{"formula": "W₃VS₆Te₂", "sg": "Imm2", "xc": "r²SCAN+D3(BJ)", "density of states within about 0.4 eV of the Fermi energy [states/eV per atom]": 0.288}
{"formula": "Nb₂Co₃NiSi₄", "sg": "P4̄m2", "xc": "PBEsol+SOC", "magnetic moment per atom [μB per atom]": 0.05}
{"formula": "C₄H₆O₂", "sg": "P2₁/c", "case": "P = 3 GPa", "xc": "GW (G₀W₀@PBE)", "calculated band gap [eV]": 8.18}
{"formula": "Ta₂Pd₂AlIn", "sg": "P4̄m2", "xc": "r²SCAN+rVV10", "volume [Å³ per atom]": 18.8}
{"formula": "chromium disilicide (CrSi₂)", "sg": "P4/mmm", "xc": "DFT (PBEsol)", "remark": "not the ground state", "magnetic moment per atom [μB per atom]": 0.52}
{"formula": "CoPt₃Al₁₂", "sg": "P4/mmm", "case": "-1.5% equibiaxial strain in (001)", "xc": "EAM (force field)", "volume [Å³ per atom]": 15.1}
{"formula": "ZrTa₂WC₄", "sg": "C2/m", "xc": "hybrid DFT (HSE06)", "volume [Å³ per atom]": 11.2}
{"formula": "monoclinic Cu₂SiS₃", "case": "applied [100]–[010] shear of +3.6%", "xc": "hybrid DFT (HSE06)", "conduction-band effective mass [m0]": 0.28}
{"formula": "MgGa₂Te₄", "sg": "I422", "xc": "BEEF-vdW", "ΔHf [eV/atom]": -0.31}
{"formula": "LuCu₂Al₃", "sg": "P6/mmm", "xc": "r²SCAN+SOC", "density of states within about 0.2 eV of the Fermi energy [states/eV per atom]": 0.236}
{"formula": "Mg₃CdSnO₆", "sg": "R3m", "xc": "DFT (r2SCAN)", "ΔHf [eV/atom]": -2.01}
{"formula": "carbon dioxide (CO₂)", "sg": "Pbcn", "case": "P = 4.5 GPa", "xc": "rVV10", "conduction-band effective mass [m0]": 0.80}
{"formula": "Sc4TeSe5", "sg": "C2", "xc": "GAM", "strong-absorption edge at α = 10 × 10⁴ cm⁻¹ [eV]": 1.419, "reflectance (589 nm) [%]": 40.24, "n(589 nm)": 3.692, "extinction coefficient k at 589 nm": 1.643, "n(193 nm)": 1.263, "extinction coefficient k at 193 nm": 1.252}
{"formula": "cadmium sulfide (CdS)", "sg": "R3m", "case": "-1.5% uniaxial deformation along [11̄00]", "xc": "DFT (r2SCAN)", "direction-averaged hole mass mh (harmonic mean) [m0]": 0.421, "strain energy per atom [meV atom⁻¹]": 0.959, "uniaxial stress (tension positive) [GPa]": -0.695, "measured": "unstrained CdS (wurtzite, P63mc): hole mass = 0.8 m_e"}
{"formula": "K3BrI2", "sg": "Imm2", "xc": "MS-PBEl", "remark": "doubtful", "direction-averaged hole mass mh (harmonic mean) [m0]": 5.892}
{"formula": "C₅FeTe₅", "sg": "C2/c", "xc": "MS-PBEl", "conduction-band effective mass [m0]": 2.08}
{"formula": "Co₂RuNiCu₃", "sg": "Amm2", "xc": "vdW-DF2", "magnetic moment per atom [μB per atom]": 0.17}
{"formula": "Pb₂MgSi₂O₇", "sg": "P4̄2₁m", "xc": "DFT (LDA)", "ΔHf [eV/atom]": -2.65}
{"formula": "Sc₂Mn₂Ga₂C", "sg": "C2/m", "xc": "MACE-MPA-0 (machine-learned potential)", "lowest zone-centre optic mode frequency (negative when imaginary) [cm⁻¹]": 98.27}
{"formula": "SnCd6Se5Te2", "sg": "R3m", "xc": "hybrid DFT (HSE06)", "calculated min. direct gap [eV]": 1.229}
{"formula": "IrAgNi₂Al₄", "sg": "I4mm", "xc": "DFT (r2SCAN)", "density of states within about 0.2 eV of the Fermi energy [states/eV per atom]": 0.410, "Hill-averaged shear modulus GH [GPa]": 57.78, "isotropic Young's modulus in the Voigt–Reuss–Hill (VRH) scheme [GPa]": 155.4, "C11 [GPa]": 275.6, "C12 [GPa]": 80.09, "C13 [GPa]": 147.4}
{"formula": "NiGeO₃", "sg": "R3̄", "case": "ordered R3̄ structure with 62% unlike-atom pairs", "xc": "r²SCAN+rVV10", "remark": "not the ground state", "magnetic moment per atom [μB per atom]": 0.40}
{"formula": "boron monoselenide (BSe)", "sg": "R3̄m", "xc": "HSE12s", "calculated min. direct gap [eV]": 4.001}
{"formula": "zinc selenate (ZnSeO₄)", "sg": "I4₁/a", "xc": "DFT (PBEsol)", "remark": "doubtful: it relaxed to a cell whose proportions differ from the given one's by over 8%", "volume [Å³ per atom]": 12.7}